Calculated properties

clean (111) surface of copper, surface Cu atom (bonded to 9 Cu, and to P of the adsorbate; 0.1 Å below the adsorbate-free surface's top heavy atom; one of 2 alike) beside reacted PCl3 (split into P (on Cu) and 3 × Cl (on Cu)), surface coverage 1.14 nm⁻² | r²SCAN+rVV10 (remark: other products may be lower) | d_min(Cu–Cu): 2.42 Å | maximum Cu–Cu bond length: 2.81 Å | Cu–P bond length to the adsorbate: 2.16 Å